[CCSD(T)//ωB97X-D3(BJ)] gas-phase dissociation BBr3(OMe2) → BBr2(OMe2) + Br (remark: not checked against measurements): bond dissociation energy at 0 K = 4.05 eV